First-principles data

At the optB88-vdW//r2SCAN+rVV10 level, the reaction Mo(cht)(CO)3 → C10H7MoO3* + H* (by C-H scission, on the surface's metal atoms; Mo(cht)(CO)3 = tricarbonyl(cycloheptatriene)molybdenum) at a full inhibitor layer of acetylacetone (enol) (bound by Hacac → C5H7O2* + ½ H2; 3.4 per nm²), less one molecule per cell, on bare TiN(100) surface (A = 1.78 nm² per cell) (remark: not checked against measurements; a product has no bond to the surface, and might desorb) shows an adsorbed-product state energy with respect to the isolated reactants of 0.34 eV.
According to r2SCAN+rVV10, the reaction [C7H5O2]* + HfCl4 → Cl* + [C7H5O2]HfCl3* at a full inhibitor layer of benzoic acid (bound by PhCOOH + OH* → C7H5O2* + H2O; 5.0 per nm²), less one molecule per cell, on a-HfO2 (6.7 OH/nm²) (A = 1.19 nm² per cell) (remark: an unconfirmed saddle; one patch of a glass that a learned potential made) has a transition-state Hf-O distance of the reacting pairs, shorter of the two of 2.76 angstrom, a longer reacting Hf–O bond distance at the saddle point of 2.81 angstrom, a transition-state Cl-Hf distance of the reacting pairs, shorter of the two of 2.51 angstrom and a longer reacting Cl–Hf bond distance at the saddle point of 2.83 angstrom.
According to transition-state theory on rev-vdW-DF2//r2SCAN+rVV10, HfCl4 adsorbed on a full inhibitor layer of phenylphosphonic acid (bound by PhPO3H2 + OH* → PC6H6O3* + H2O; 3.4 per nm²) on amorphous SiO2 with 4.1 OH per nm² (1.45 nm² cell) (remark: not checked against measurements; one patch of a glass that a learned potential made; the slab has a lower form; with estimated vibrations) has an Arrhenius activation energy for molecular desorption (250 °C) of 1.16 eV, a log10 of the molecular desorption rate constant in s⁻¹ at 150 °C of 4.2, a log10 of the molecular desorption rate constant in s⁻¹ at 250 °C of 6.8 and a log10 of the molecular desorption rate constant in s⁻¹ at 350 °C of 8.6.